DFT results

Crystal  System  Functional  Remark  Result
the gas-phase dissociation CuCp(C2H4) → Cu(C2H4) + Cp  -  r²SCAN-D4//ωB97X-D3(BJ)  not checked against measurements  D_0 4.00 eV
gas-phase dissociative ionization e⁻ + SiMe3(nBu) → SiMe3 + nBu⁺ (rearranged) + 2 e⁻  -  ωB97M-V//ωB97X-D3(BJ)  not checked against measurements  reaction threshold energy from thermochemistry at 0 K 10.84 eV
Au_2/α-Al2O3(0001) (clean surface)  lowest-energy non-flat-lying structure  r²SCAN+rVV10  -  smallest Au-Au separation within the cluster 2.47 Å; nearest-neighbour distance to surface O 2.17 Å; total Bader charge of the cluster -0.18 e; Hirshfeld net spin population N↑ − N↓ of the cluster 0.0 Bohr magnetons; adhesion energy of the cluster to the support, without cluster relaxation energy (positive = attractive) 1.76 eV
Pca2₁ HfO2:N (6.25% anion-site substitution, 3.12% of O sites vacant for charge compensation)  homogeneous switching via polar/spacer layer exchange, stress-free Hf32O58N4 cell  DFT-r2SCAN  not checked against measurements  polarization switching barrier 55.1 meV per formula unit; E_reversed − E_initial (dopants fixed in place) 34.0 meV per formula unit; half the switched polarization along c 45.4 μC cm⁻²